Computed values

| compound | symmetry | system | method | mean fractional phonon linewidth at T = 300 K from r²SCAN Boltzmann transport calculations [%] | Wigner coherence term as a fraction of the total lattice thermal conductivity at 300 K (r2SCAN, Boltzmann transport) [%] |
|---|---|---|---|---|---|
| ZrTiRu$_{2}$Rh$_{2}$Al$_{2}$ | P-4m2 | temperature: 300 | Boltzmann equation in r2SCAN | 0.40 | 1.00 |